Calculated properties

compound & symmetry & system & method & n-type zT_max at 600 K with κ_lat extrapolated from 300 K \\
\hline
CaSb2Te4 & R-3m, rhombohedral & - & derived from AMSET without the carriers' screening of phonons (r2SCAN's bands fitted to HSE06's, with spin-orbit coupling), and from the phonons' Boltzmann equation (r2SCAN+rVV10) & 0.21 \\
PbSnS2 & P21/m, monoclinic & temperature: 300 & derived from AMSET without the carriers' screening of phonons (r2SCAN's bands fitted to HSE06's, with spin-orbit coupling), and from the phonons' Boltzmann equation (r2SCAN+rVV10) & 0.64 \\
Na2AgBi & Cmcm, orthorhombic & temperature: 600, bands: hse06, carriers: electrons, doping: 19 & derived from AMSET without the carriers' screening of phonons (r2SCAN's bands fitted to HSE06's, with spin-orbit coupling), and from the phonons' Boltzmann equation (r2SCAN+rVV10) & 0.77 \\
RbNaSn2Sb2 & P3m1, trigonal & temperature: 300 & derived from AMSET without the carriers' screening of phonons (r2SCAN's bands fitted to HSE06's, with spin-orbit coupling), and from the phonons' Boltzmann equation (r2SCAN+rVV10) & 1.76 \\
Cu2MgIn2S5 & Cm & - & derived from AMSET without the carriers' screening of phonons (r2SCAN's bands fitted to HSE06's, with spin-orbit coupling), and from the phonons' Boltzmann equation (r2SCAN) & 0.12 \\
Tl2In2Ga2Te9 & P-4 & temperature: 600, bands: hse06, carriers: electrons, doping: 19 & derived from AMSET without the carriers' screening of phonons (r2SCAN's bands fitted to HSE06's, with spin-orbit coupling), and from the phonons' Boltzmann equation (r2SCAN+rVV10) & 1.44 \\
BaSe2 & C2/c & temperature: 300 & derived from AMSET without the carriers' screening of phonons (r2SCAN's bands fitted to HSE06's, with spin-orbit coupling), and from the phonons' Boltzmann equation (r2SCAN+rVV10) & 1.48 \\
Bi2Se2S & Pnma, orthorhombic & - & derived from AMSET without the carriers' screening of phonons (r2SCAN's bands fitted to HSE06's, with spin-orbit coupling), and from the phonons' Boltzmann equation (r2SCAN+rVV10) & 0.43 \\
KSnSb & P3m1, trigonal & temperature: 600, bands: hse06, carriers: electrons, doping: 19 & derived from AMSET without the carriers' screening of phonons (r2SCAN's bands fitted to HSE06's, with spin-orbit coupling), and from the phonons' Boltzmann equation (r2SCAN) & 1.23 \\